{"compound": "Fe", "space_group": "Im-3m", "system": "Mn on Fe's site at the 1/2⟨111⟩ edge dislocation, Burgers vector 1/2⟨111⟩, line along ⟨112⟩, glide plane (110), one defect per 7.0 Å of line", "method": "RPBE", "remark": "the same calculation in r2SCAN missed its lab check; functionals differ widely in iron", "binding energy to the dislocation (positive = attractive) [eV]": 0.18}
{"compound": "polar orthorhombic (Pca21) HfO2 with Sc on 6.25% of the cation sites and compensating vacancies on 1.56% of the O sites", "system": "(001) film, equibiaxial strain -2%, one SQS realization, cell contents Hf30Sc2O63", "method": "LDA", "remark": "not checked against measurements", "one third of the trace of the static dielectric tensor at fixed strain": 19.8, "static relative permittivity εr along the film normal at constant strain": 21.0, "mean electronic dielectric constant": 5.14, "long-axis (a) static dielectric constant, strain-clamped": 17.6, "κ along b (static, fixed strain)": 20.9, "εc at fixed strain (static, polar axis)": 21.0}
{"compound": "reduced-density amorphous InGaZnO4 (ρ = 5.53 g cm⁻³)", "system": "O atom (bonded to 1 In, 1 Ga and 1 Zn; 3.36 Å from the defect) at interstitial H (charge -1; as a hydroxyl; nearest metals Zn at 2.6 Å, In at 2.8 Å, Ga at 2.9 Å, Ga at 2.9 Å and In at 3.1 Å)", "method": "LAK on r²SCAN geometries", "remark": "such values missed their lab check; a learned potential made the glass; it may ionize in a larger cell; metals trap two of the electrons, and in HSE06 such forms are almost never as stable as charge +1", "nuclear quadrupole coupling constant C_Q of ¹⁷O [MHz]": 5.37}
{"compound": "bare Ru(0001)", "system": "reaction Hf(NMe2)4 → C8H23HfN4* + H* (by C-H scission; Hf(NMe2)4 = tetrakis(dimethylamido)hafnium) at a full inhibitor layer of aniline (bound by aniline → C6H6N* + ½ H2; 1.9 per nm²), 1.57 nm² cell", "method": "r²SCAN+rVV10", "atoms-in-molecules (AIM) charge of the reacting Ru atom at the transition state [e]": -0.01, "atoms-in-molecules (AIM) charge of the reacting C atom at the transition state [e]": 0.52, "atoms-in-molecules (AIM) charge of the reacting H atom at the transition state [e]": -0.16}
{"compound": "native-oxide model for ruthenium consisting of a disordered RuO2 layer on Ru(0001) with 3.8 OH per square nanometre", "system": "HfCl4 adsorbed on a full inhibitor layer of acetic acid (bound by AcOH + OH* → C2H3O2* + H2O; 3.8 per nm²), slab cell with a surface area of 1.57 nm²", "method": "r²SCAN+rVV10", "remark": "one patch of a glass that a learned potential made", "shortest distance from the molecule's Cl to the surface's Ru [angstrom]": 2.48, "shortest distance from the molecule's Hf to the surface's O [angstrom]": 2.19, "shortest Hf–O distance between the molecule and an inhibitor (Hf in the molecule, O in the inhibitor) [angstrom]": 2.17, "Hf height of the precursor above the pristine layer's top heavy atom [angstrom]": -1.8, "Bader net charge of the adsorbate [e]": 0.11}
{"compound": "Cl occupying the oxygen site in amorphous 1:1:2 In-Ga-Zn oxide", "system": "O site, original bond lengths In–O 2.04 Å, Zn–O 2.07 Å, Zn–O 2.10 Å, In–O 2.17 Å", "method": "r2SCAN", "remark": "a learned potential made the glass; not checked against measurements; one site in one model; includes a lasting rearrangement of the glass; in a larger cell the conduction band may take its electrons", "(+/-) defect level below the bottom of the conduction band [eV]": -0.66}
{"compound": "H/Si(110) (H-capped everywhere but the reacting site)", "system": "band of the antisymmetric deformation of SiH3 bonded to Si (2 modes per cell) at the reacting site after the step Si2H6(g) → Si2H5* + H* (at two bonded surface atoms (bare Ge and bare Ge)), A_cell = 1.3 nm²", "method": "rev-vdW-DF2", "remark": "not checked against measurements; the product may have lower forms", "IR intensity per cell with the field normal to the surface [km/mol]": 50}
{"compound": "copper dialuminide", "space_group": "I4/mcm, #140", "system": "F diffusing interstitially, highest saddle point on the [001] migration path, F adjacent to 4 Al", "method": "r2SCAN", "q_Bader(F) [e]": -1.07, "F Bader volume [Å³]": 11.6}
{"compound": "BN", "space_group": "F-43m", "system": "vacancy on N's site, charge +1, no free-carrier scattering, 1e20 defects/cm³", "method": "r²SCAN + T-matrix and Boltzmann transport", "remark": "this method missed its lab check on dopants that give free carriers; the defect's scattering is probably a little low; a lower structure may have been missed; this charge state may not be the stable one", "reduction in lattice thermal conductivity at 300 K [%]": 51, "excess thermal resistivity at 300 K [m K/kW]": 1.3}
{"compound": "SiH2I2 adsorbed on Si/Ti-terminated C54-TiSi2(131) (axes a < b < c)", "method": "rev-vdW-DF2", "remark": "this method missed its lab check; an adsorbate has partly split; some starts fell apart, so it may be short-lived", "adsorption energy, with more negative values meaning stronger binding [eV]": -2.29, "formation energy relative to HI(g), SiH4(g) and H2(g) [eV]": -3.62}
{"compound": "an isolated pair of neutral Li and Pt atoms", "system": "lowest electronic state found, spin-unrestricted", "method": "scalar-relativistic r²SCAN", "⟨S^2⟩ at 0.4 Å separation": 0.75, "⟨S^2⟩ at 0.45 Å separation": 0.75, "⟨S^2⟩ at 0.5 Å separation": 0.75, "⟨S^2⟩ at 0.6 Å separation": 0.75, "⟨S^2⟩ at 0.7 Å separation": 0.75, "⟨S^2⟩ at 0.8 Å separation": 0.75}
{"compound": "pristine Mo(110)", "system": "reaction RuCp2 → Ru(C5H5)* + C5H5* (RuCp2 = bis(cyclopentadienyl)ruthenium), slab cell with a surface area of 1.12 nm²", "method": "rev-vdW-DF2//r²SCAN+rVV10", "remark": "not checked against measurements", "E(adsorbed products) − E(separated reactants) [eV]": -4.10}
{"compound": "hydrolytic cleavage of the Si-O bond in aqueous Si(OSiH3)(CH3)2-OSiH3 (a cluster representing a low-k OSG dielectric)", "system": "+3 explicit H2O, pure H2O, associative", "method": "LC-ωPBE-D3(BJ)/SMD//B3LYP-D4", "remark": "this method missed its lab check", "Gibbs energy of activation at 25 °C taken as the largest increase from the reactants or any preceding minimum [kJ mol⁻¹]": 131.1, "log10 of the reaction rate per bond in 1/s from the Eyring equation for pure water at 25 °C": -10.2}
{"compound": "CoN", "space_group": "F-43m", "method": "RPBE//rev-vdW-DF2", "remark": "not checked against measurements; has imaginary modes", "ΔGf(200 °C) from Co(s) and N2(g, 1 bar), harmonic approximation [eV per atom]": 0.467, "ΔGf(300 °C) from Co(s) and N2(g, 1 bar), harmonic approximation [eV per atom]": 0.508, "ΔGf(400 °C) from Co(s) and N2(g, 1 bar), harmonic approximation [eV per atom]": 0.547}
{"compound": "alpha-Al2O3", "space_group": "R-3c", "system": "Ru on Al's site, net spin 1 μB at charge 0 and 0 μB at charge -1", "method": "DD-r²SCAN", "remark": "such values missed their lab check", "relaxation energy in charge state 0, from the equilibrium geometry of charge state -1 [eV]": 1.14, "Huang–Rhys factor in charge state 0, starting from the geometry of charge state -1": 13, "effective phonon energy at charge 0, 0/-1 configuration coordinate [meV]": 78, "relaxation energy in charge state -1, from the equilibrium geometry of charge state 0 [eV]": 1.12, "Huang–Rhys factor in charge state -1, starting from the geometry of charge state 0": 13, "effective phonon energy at charge -1, 0/-1 configuration coordinate [meV]": 76}
{"compound": "Ba + Ir system (two neutral atoms in free space)", "system": "lowest electronic state found, classical scattering, repulsive part of the potential, vs. center-of-mass energy", "method": "scalar-relativistic CCSD(T)", "remark": "not checked against measurements; less sure, as one determinant describes the pair poorly", "diffusion cross-section Q⁽¹⁾ at E = 1000 eV [Å²]": 2.26, "diffusion cross-section Q⁽¹⁾ at E = 3000 eV [Å²]": 1.27}
{"compound": "a-SiO2 (1 OH per 6 Si, Si36O75H6 supercell)", "system": "reaction Si-OH + HF → Si-F + H2O of one molecule with one Si-OH bond, local geometry of one site picked for a low-energy final state: 1.6 Å bond from the attacked Si (4 O ligands) to the leaving O (bound to 1 H and 1 Si, 118° apart)", "method": "rev-vdW-DF2 on r²SCAN+rVV10 geometries", "remark": "not checked against measurements; the glass is a bond-switching model", "encounter complex energy relative to the infinitely separated molecule and glass [eV]": -0.22}
{"compound": "T-phase (P42/nmc) ZrO2 (001) film with 6 layers of metal ions and vacuum on both sides", "system": "hkl in the 3.6 × 3.6 × 5.2 Å cell setting, 2 HF/26 Å² adsorbed on each face", "method": "PBEsol on r²SCAN+rVV10 geometries", "remark": "not checked against measurements", "E_rel of the parent crystal (reference: bulk monoclinic P21/c) [meV per cation]": 78.7}
{"compound": "hydroxylated monoclinic HfO2(-111), with 2.3 terminal OH and 2.3 bridging OH per nm²", "system": "I atom (in HfI2; bonded to Hf) of the adsorbed product of the step O-H* + O-HfI3* → (O)2HfI2* + HI (earlier: HfI4 binds at O-H and loses I as HI), coverage 0.76 per nm²", "method": "r²SCAN ΔSCF on r²SCAN+rVV10 geometries", "remark": "not checked against measurements; the product may have lower forms", "I 3d5/2 binding energy shift relative to I bonded to Hf in gas-phase HfI4 [eV]": -2.15, "I 3d5/2 initial-state shift vs. Hf-bound I in HfI4(g) [eV]": -1.48, "final-state term of ΔBE(I 3d5/2) vs. gas-phase HfI4 (reference I bonded to Hf) [eV]": -0.67}
{"compound": "molybdenum diphosphide", "space_group": "Cmc21, #36", "system": "crystal structure from r2SCAN, cell edges a, c, b in order of increasing length", "method": "r²SCAN + Boltzmann transport with a constant mean free path", "remark": "this method missed its lab check; so anisotropic that a polycrystal's value can lie far from the mean", "Hall carrier density at 295 K from the absolute value of the average Hall coefficient [×10²² cm⁻³]": 0.692, "Hall-effect mobility at 295 K per nm of carrier mean free path [cm²/(V s)]": 1.87}
{"compound": "gaseous MoBr(CO)2", "system": "name: bromodicarbonylmolybdenum", "method": "PBE0-D3(BJ)//ωB97X-D3(BJ)", "remark": "a ground state's spin is unsure", "doublet–quartet electronic energy gap (ED − EQ) [eV]": 0.10}
{"compound": "a-In–Ga–Zn–O with cation ratio In:Ga:Zn = 10:1:1", "system": "Zn atom (bonded to 4 O; to 5 O without the defect; 2.27 Å from the defect) at an O vacancy (charge +2; the missing O was bonded to 3 In and 1 Zn; nearest metals Zn at 2.3 Å, In at 2.3 Å, In at 2.4 Å, In at 2.7 Å and Zn at 3.1 Å)", "method": "r2SCAN", "remark": "such values missed their lab check; a learned potential made the glass", "nuclear quadrupole coupling constant C_Q of ⁶⁷Zn [MHz]": 22.9, "asymmetry parameter of the nuclear quadrupole interaction": 0.59}
{"compound": "C DB backed by three Si atoms near the interface of SiO2 with the polar faces of 4H-SiC, interface model 4", "system": "0.8 Å into the 4H-SiC from interface 2, the C face, (000-1), of 4H-SiC against SiO2, total charge 0, reaction: C• + H2 → C-H + H", "method": "HISS", "remark": "one path at one site in one model; the products have a lower arrangement; the same calculation in HSE06 missed its lab check", "Ea,rev [eV]": 0.54}
{"compound": "otherwise H-passivated 4H-SiC(0001) surface with bilayer-high steps", "system": "reaction C2H5* → H* + C2H4(g) (β-hydride elimination; the group's β H atom goes to the C atom that bore the alkyl) at two neighbouring atoms of a step's edge (C-C2H5 and C-H), lateral cell area of 2.62 nm²", "method": "transition-state theory on HSE06-D3(BJ)//r²SCAN+rVV10", "remark": "not checked against measurements; a lower path may exist", "log10(k/s⁻¹) at 1100 °C": 1.8, "log10(k/s⁻¹) at 1350 °C": 3.8, "log10(k/s⁻¹) at 1600 °C": 5.3}
{"compound": "bare Ir(111) surface", "system": "Cl atom (bonded to Ti, and to Ir of the surface; one of 3 alike) of intact adsorbed TiCl4, adsorbed at a surface density of 0.98 × 10¹⁴ per cm²", "method": "RPBE ΔSCF on r²SCAN+rVV10 geometries", "remark": "not checked against measurements", "Cl 2p3/2 BE shift (after adding the work function of the surface without adsorbates, reference: Cl attached to Ti in TiCl4 vapor) [eV]": -2.34}
{"compound": "amorphous SiO2 film surface with an areal OH density of 4.1/nm²", "system": "reaction O-H* + AlMe2(OiPr) → O-AlMe2* + iPrOH (AlMe2(OiPr) = isopropoxodimethylaluminium) at a full inhibitor layer of (dimethylamino)trimethylsilane (bound by SiMe3(NMe2) + H* → SiC3H9* + C2H7N; 2.8 per nm²), A = 1.45 nm², P = 10 Pa", "method": "transition-state theory on HSE06-D3(BJ)//r²SCAN+rVV10", "remark": "not checked against measurements; one patch of a glass that a learned potential made; the slab has a lower form; with estimated vibrations", "Arrhenius activation energy of the surface reaction starting from the adsorbed state at 250 °C [eV]": 0.83, "log10 of the rate constant from the adsorbed state in s⁻¹ at 250 °C": 1.1, "base-10 logarithm of the reverse rate coefficient in s⁻¹ at 250 °C": 5.0, "log10 γ (γ = reaction probability per collision) at 250 °C": -10.8}
{"compound": "the gas-phase dissociation Ge(SH)2 → Ge(SH) + SH", "method": "ωB97M-V//ωB97X-D3(BJ)", "remark": "not checked against measurements", "bond strength (BDE, 0 K) [eV]": 3.24}
{"compound": "orthorhombic dinickel silicide", "method": "optB88-vdW//rev-vdW-DF2", "remark": "not checked against measurements", "Gibbs formation energy at 200 °C, harmonic phonons [eV per atom]": -0.474, "Gibbs formation energy at 300 °C, harmonic phonons [eV per atom]": -0.476, "Gibbs formation energy at 400 °C, harmonic phonons [eV per atom]": -0.477}
{"compound": "gas-phase dissociation tBuSH → (CH3)2CSH + CH3", "system": "parent molecule: tert-butanethiol", "method": "ωB97M-V//ωB97X-D3(BJ)", "remark": "not checked against measurements", "bond strength (BDE, 0 K) [eV]": 3.51}
{"compound": "the reaction Pt(acac)2(g) + 3 SiH2I2(g) → PtSi(s) + 2 CH3C(O)CHCCH2(g) + 2 SiI2(g) + H2(g) + 2 H2O(g) + 2 HI(g)", "system": "acac: acetylacetonate", "method": "ωB97M(2) with measured sublimation enthalpies and rev-vdW-DF2's formation energy of the solid", "remark": "the same calculation in ωB97M-V missed its lab check", "reaction enthalpy ΔH at T = 298 K [eV]": 4.75}
{"compound": "gaseous CoCl2(py)", "system": "name: dichloro(pyridine)cobalt", "method": "binary-encounter-Bethe (BEB) theory on Hartree-Fock orbitals with an ωB97M-V threshold", "remark": "not checked against measurements; its ionization threshold is unsure; Hartree-Fock's electronic state may differ from DFT's", "total electron ionization cross section at 10 eV [Å²]": 0.0560, "total electron ionization cross section at 12 eV [Å²]": 0.551, "total electron ionization cross section at 15 eV [Å²]": 2.87, "total electron ionization cross section at 20 eV [Å²]": 6.92, "total electron ionization cross section at 30 eV [Å²]": 13.0, "total electron ionization cross section at 50 eV [Å²]": 18.5}
{"compound": "monoclinic (P21/c) HfO2 with Ca on 3.12% of the cation sites and compensating vacancies on 1.56% of the O sites", "system": "clamped to the polar phase's (001) plane at +1% biaxial strain, in its own lowest orientation, one quasi-random Hf31CaO63 cell", "method": "r2SCAN", "remark": "not checked against measurements", "shortest pseudocubic lattice parameter [angstrom]": 5.084, "intermediate pseudocubic lattice parameter [angstrom]": 5.252, "max(apc, bpc, cpc) [angstrom]": 5.303}